Computed values

Within HSE06 on r2SCAN geometries, InSb (F-43m) at a substitutional B doping level of 4.5×10²⁰ cm⁻³ (In-site dopant fraction x = 3.12%) (neutral dopant repeated periodically, cell clamped at the dopant-free r2SCAN+rVV10 lattice, SO coupling ignored) (remark: not checked against measurements) is found to have a number of free charge carriers in the host bands per impurity atom of 0.00, a calculated energy gap of the pure host crystal of 0.317 eV and a calculated doped-supercell band gap (filled to empty bands, sampled k-points) of 0.167 eV.